Calculated properties

crystal, case, method, O-H distance (bond that the reaction breaks) [Å], O-H Mayer bond order (bond that the reaction breaks), Ir-O distance (bond that the reaction forms) [Å], Ir-O Mayer bond order (bond that the reaction forms), Ir-H distance (bond that the reaction forms) [Å], Ir-H Mayer bond order (bond that the reaction forms)
the reactant complex of the gas-phase oxidative addition Ir(Me-amd)(CO) + H2O → IrH(Me-amd)(OH)(CO), "singlet; Me-amd: N,N'-dimethylacetamidinate", ωB97X-D3(BJ), 0.97, 0.96, 2.17, 0.34, 2.62, 0.00